DFT results

| Formula | Space group | Method | Remark | Net moment [μB/atom] |
|---|---|---|---|---|
| FeGe2Pr | P-1 | r2SCAN | 4f moments left out | 0.0 |
| Al3CoNb2 | P4332 | r2SCAN | - | 0.0 |
| F7Ge2NbO | Pc | r²SCAN+rVV10 | - | 0.0 |
| AlCa7NbO48Sr16W7 | P1 | r²SCANh | - | 0.0 |
| N2O5Ta2Y2 | I4122 | r2SCAN | - | 0.0 |
| RbMgVO4 | Pnma | r2SCAN | - | 0.0 |
| Cd2InLiMgS5 | Pm | r²SCAN+rVV10 | - | 0.0 |
| N2ThZn | Pnma | r2SCAN | - | 0.0 |
| Ag2Mg3Te4 | P-43m | r²SCAN+rVV10 | - | 0.0 |
| CaGe8Te24Y7 | R3 | r²SCAN+rVV10 | - | 0.0 |
| Ba2Ti5O9 | P4/mmm | r2SCAN | the magnetic order is undecided | 0.0 |
| δ-strontium metasilicate | - | r2SCAN | - | 0.0 |
| Ca7Cr7O32SiY | I222 | r²SCAN+U | the magnetic order is undecided | 0.0 |
| LaBi5Sb2S12 | P21/m | r²SCAN+rVV10 | - | 0.0 |
| Cs2InCr2HfSe8 | C2/m | r2SCAN | - | 0.0 |
| URh6Sn | P4/mmm | r2SCAN | - | 0.0 |